First-principles data

Within r2SCAN+rVV10, a neutral Sn vacancy (VSn) (site 2 of 2) in orthorhombic MgPb₂Sn₂Se₅ in Imm2, no. 44 (30-atom cell, from the pure elements) is found to have a formation energy of 0.9 eV.

Within r2SCAN+rVV10, a neutral Ge vacancy (site 1 of 3) in Ge5Te6 in C2/m (33-atom cell, Ge-rich) (remark: doubtful: it includes the strain energy of another functional's geometry) is found to have a formation energy of 1.0 eV.

A neutral Mn vacancy (VMn) in tetragonal Cu₄MnSe₄ in I4̄2m, no. 121 (36-atom cell, from the pure elements) was studied in r2SCAN+rVV10 (remark: doubtful: it includes the strain energy of another functional's geometry), where its formation energy equals 1.8 eV.

Within GGA-PBEsol, a neutral La antisite on the Pd site (LaPd) (site 3 of 3) in monoclinic Ca₃La₃Pd₄ in C2, no. 5 (30-atom cell, from the pure elements) is found to have a formation energy of 2.8 eV.

Within SCAN, a neutral In antisite on the Ga site (InGa) (site 1 of 4) in monoclinic InGa₄AlSb₆ in Pm, no. 6 (24-atom cell, from the pure elements) (remark: doubtful: it includes the strain energy of another functional's geometry) is found to have a formation energy of 0.0 eV.

Neutral interstitial Te (Teᵢ) in triclinic Sn₃Ge₅SeTe₇ in P1, no. 1 (32-atom cell, from the pure elements) was studied in HSE06 (remark: doubtful: it includes the strain energy of another functional's geometry), where its formation energy equals 3.1 eV.

A neutral Ta vacancy (VTa) in hexagonal TaNb₂WS₈ in P6̄m2, no. 187 (48-atom cell, from the pure elements) was studied in rVV10, where its formation energy equals 5.0 eV.

Within r²SCAN, a neutral Sc antisite on the Al site (ScAl) in tetragonal ScFe₂Al₄ in I4/mmm, no. 139 (28-atom cell, from the pure elements) is found to have a formation energy of 1.1 eV.

A neutral Mg antisite on the Na site (MgNa) in tetragonal NaMg₂AlS₄ in I4̄2m, no. 121 (64-atom cell, from the pure elements) was studied in BEEF-vdW (remark: doubtful: it includes the strain energy of another functional's geometry), where its formation energy equals 1.9 eV.

A neutral Ag vacancy in Ba2CaAg2S4 in C2/m (36-atom cell, from the pure elements) was studied in GGA-PBEsol, where its formation energy equals 1.0 eV.

A neutral La interstitial in Mg4La2NiAu in Amm2 (32-atom cell, from the pure elements) was studied in vdW-DF3-opt1 (remark: doubtful: it includes the strain energy of another functional's geometry), where its formation energy equals 2.1 eV.

Within HSE06, a neutral Li antisite on the Ti site (LiTi) in orthorhombic LiTiNO in Pmmn, no. 59 (32-atom cell, from the pure elements) (remark: doubtful: it includes the strain energy of another functional's geometry) is found to have a formation energy of 9.2 eV.